Calculated properties

compound; symmetry; case; theory; remark; result; experimental value
Ta3W2Mo; Cmmm; Ag substituting for Mo, 16.7% Ag; DFT (r2SCAN); -; mean density of states in a window of roughly ±0.4 eV centred on EF 0.666 states/eV per atom; -
MgAc2O4; I4/mmm; neutral Mg vacancy, 35-atom cell, from the pure elements; MACE-MPA-0 (machine-learned potential); -; energy of formation 5.75 eV; -
V₆PdAl; Pm3̄; neutral vacant Pd site, 32-atom cell, chemical potentials of the pure elements; DFT (LDA); doubtful: it includes the strain energy of another functional's geometry; energy of formation 4.20 eV; -
HfSn₃SSe₇; P3m1; neutral vacant Se site (site 2 of 7), calculated in a cell of 36 atoms; DFT (LDA); doubtful; "total spin magnetic moment of the cell 0.123 Bohr magnetons; maximum site-projected spin moment 0.032 Bohr magnetons"; -
Ge2TeS3; C2; -; DFT (r2SCAN); -; V/N 27.5 Å3/atom; -
Sc₄Ag₂CuAl; R3̄m; neutral Ag-on-Sc antisite (8-fold site), calculated in a cell of 32 atoms; DFT (r2SCAN); -; mean density of states in a window of roughly ±0.4 eV centred on EF 0.729 states/eV per atom; -
Mg₄Zn₃O₇; Imm2; -; DFT (LDA); doubtful: it includes the strain energy of another functional's geometry; E_f -2.56 eV atom⁻¹; -
Ba₄Au₅Ge₃; Cm; neutral vacant Au site (next to 3 Ge), calculated in a cell of 36 atoms; r²SCAN+SOC; -; mean density of states in a window of roughly ±0.4 eV centred on EF 0.397 states/eV per atom; -
CaAu₂Zn₅; Immm; -; DFT (r2SCAN); -; mean density of states in a window of roughly ±0.4 eV centred on EF 0.375 states/eV per atom; -
W₂TiVO₈; Imm2; neutral O self-interstitial, calculated in a cell of 36 atoms; DFT (r2SCAN); -; maximum displacement of a host atom from its unrelaxed position 0.720 Å; -
CsBH₄; F4̄3m; -; DFT (LDA); -; E_f -0.52 eV atom⁻¹; CsBH4 (Fm-3m): formation enthalpy = -63 kcal/mol
Cd2ZnSeTe2; I-4m2; (100) surface, 8.8 Å film; optB88-vdW; -; γ_surf 0.36 J/m2; -